Computed values

At the r²SCAN level, an O atom (bonded to 1 Ga and 3 Zn; to 1 Ga and 2 Zn without the defect; 3.01 Å from the defect) at an O vacancy (charge +2; the missing O was bonded to 2 Ga and 1 Zn; nearest metals Ga at 1.9 Å, Zn at 2.1 Å, Ga at 2.6 Å, Ga at 3.2 Å and Zn at 3.3 Å) in amorphous oxide with a metal composition of In:Ga:Zn = 1:3:2 (remark: such values missed their lab check; a learned potential made the glass) shows a ¹⁷O C_Q of 3.87 MHz and a quadrupole asymmetry parameter η of 0.72.
At the r²SCAN level, an O atom (bonded to 3 In and 1 Zn; 3.15 Å from the defect) at an O vacancy holding one H (charge -1; as H on metal; the missing O was bonded to 3 In and 1 Zn; nearest metals Zn at 2.1 Å, In at 2.3 Å, In at 2.5 Å, In at 2.5 Å and In at 2.8 Å) in low-density amorphous InGaZnO4 (5.53 g/cm³) (remark: such values missed their lab check; a learned potential made the glass; it may ionize in a larger cell; metals trap two of the electrons, and in HSE06 such forms are almost never as stable as charge +1) shows a ¹⁷O C_Q of -2.36 MHz and a quadrupole asymmetry parameter η of 0.80.
At the r²SCAN level, an O atom (bonded to 4 Zn; 3.30 Å from the defect) at an O vacancy holding one H (charge -1; as H on metal; the missing O was bonded to 1 Ga and 3 Zn; nearest metals Ga at 1.8 Å, Zn at 1.9 Å, Zn at 2.5 Å, Zn at 2.9 Å and Zn at 3.3 Å) in amorphous In-Ga-Zn oxide (In:Ga:Zn = 2:1:3) (remark: such values missed their lab check; a learned potential made the glass; it may ionize in a larger cell; metals trap two of the electrons, and in HSE06 such forms are almost never as stable as charge +1) shows a ¹⁷O C_Q of 2.75 MHz and a quadrupole asymmetry parameter η of 0.31.
According to HSE06 on r2SCAN geometries, an O atom (bonded to 1 In, 1 Ga and 1 Zn; 3.85 Å from the defect) at interstitial H (charge -1; as a hydroxyl; nearest metals Ga at 2.4 Å, Zn at 2.6 Å, In at 3.0 Å, Ga at 3.1 Å and Ga at 3.5 Å) in amorphous oxide with a metal composition of In:Ga:Zn = 1:2:1 (remark: such values missed their lab check; a learned potential made the glass; it may ionize in a larger cell; metals trap two of the electrons, and in HSE06 such forms are almost never as stable as charge +1) has a ¹⁷O C_Q of 5.62 MHz.
According to r2SCAN with semicore states, an O atom (bonded to 2 In and 2 Zn at 1.93 to 2.30 Å) in amorphous indium zinc oxide with an atomic In:Zn ratio of 2:1 (defect-free, melt-quenched sample 8) (remark: such values missed their lab check; a learned potential made the glass; the sign means little, as η is near 1) has a ¹⁷O C_Q of 2.62 MHz.
At the r²SCAN level, an O atom (bonded to 4 Zn; 3.60 Å from the defect) at interstitial H (charge -1; as a hydroxyl; nearest metals Zn at 2.5 Å, Zn at 2.5 Å, In at 2.6 Å, In at 2.9 Å and In at 3.1 Å) in amorphous In-Zn oxide (In:Zn = 1:1) (remark: such values missed their lab check; a learned potential made the glass; it may ionize in a larger cell; metals trap two of the electrons, and in HSE06 such forms are almost never as stable as charge +1; includes a lasting rearrangement of the glass; the sign means little, as η is near 1) shows a ¹⁷O C_Q of 1.81 MHz and a quadrupole asymmetry parameter η of 0.90.
At the LAK on r2SCAN geometries level, an O atom (bonded to 2 Ga and 2 Zn; 3.05 Å from the defect) at an O vacancy holding two H (charge +2; as one H on metal and a hydroxyl; the missing O was bonded to 2 Ga and 1 Zn; nearest metals Ga at 1.9 Å, Ga at 1.9 Å, Ga at 3.5 Å, Zn at 3.8 Å and Ga at 3.8 Å) in amorphous gallium zinc oxide with an atomic Ga:Zn ratio of 1:1 (remark: such values missed their lab check; a learned potential made the glass; includes a lasting rearrangement of the glass; the sign means little, as η is near 1) shows a ¹⁷O C_Q of 2.58 MHz.
According to r²SCAN, an O atom (neighbours Zn at 1.88 Å (which has 3 O), In at 2.18 Å (5 O), In at 2.29 Å (6 O), In at 2.36 Å (6 O); 2.85 Å from the defect) at an O vacancy (charge +2; the missing O was bonded to 2 In and 1 Zn; nearest metals In at 2.4 Å, Zn at 2.5 Å, In at 2.6 Å, In at 3.3 Å and In at 3.6 Å) in amorphous In-Ga-Zn oxide (In:Ga:Zn = 10:1:1) (remark: such values missed their lab check; a learned potential made the glass; the structure isn't a minimum in HSE06; includes a lasting rearrangement of the glass; the sign means little, as η is near 1) has a ¹⁷O C_Q of 1.50 MHz and a quadrupole asymmetry parameter η of 0.94.